Calculated properties

PET-OMat-S (machine-learned potential) predicts that L10 VIr (P4/mmm) has a heat of formation of -0.50 eV per atom.
OFR2 predicts that CuCr3 (Pm-3n, cubic) (remark: doubtful: it includes the strain energy of another functional's geometry) has a heat of formation of 0.26 eV per atom.
DFT-HSE06 gives ZnAuPtPd (P4/mmm, tetragonal) (2/2 SL) a heat of formation of -0.40 eV per atom.
RPA@PBEsol gives RuNi (P4/nmm) (remark: doubtful: it includes the strain energy of another functional's geometry) a heat of formation of 0.11 eV per atom.
r2SCAN+SOC gives Ag4InGa (C2/m) (2 + 2 superlattice) (remark: doubtful: it includes the strain energy of another functional's geometry) a heat of formation of -0.01 eV per atom.
rSCAN predicts that GaBiSe (C2/m) (remark: doubtful: it includes the strain energy of another functional's geometry) has a heat of formation of -0.39 eV per atom.
DFT-PBEsol predicts that Pb2AgMgLa4 (P4/nmm, tetragonal) (2/2 SL) has a heat of formation of -0.41 eV per atom.
DFT-r2SCAN gives CoPdMnNi (R-3m) (4 + 4 superlattice) (remark: doubtful) a heat of formation of 0.01 eV per atom.
DFT-HSE06 gives PtSnZr2 (C2/m, monoclinic) (2/2 SL) (remark: doubtful: it includes the strain energy of another functional's geometry) a heat of formation of -0.86 eV per atom.
DFT-PBEsol predicts that KRbH2S2O6 (P1, triclinic) (1/1 SL) has a heat of formation of -1.49 eV per atom.
DFT (LDA) predicts that Al2YLaO6 (P4/mmm, tetragonal) (1/1 SL) has a heat of formation of -3.68 eV per atom.
DFT-r2SCAN predicts that MgGeSbAs (P-4) (2 + 2 superlattice) has a heat of formation of -0.23 eV per atom.